## CrSi2 (space group I4/mmm), (1 1 0) face, NM calculation
DFT-r2SCAN results
specific surface energy: 2.18 J/m^2

## Sb3Te5 (space group Cm)
r²SCAN+rVV10 results
formation energy per atom: -0.11 eV/atom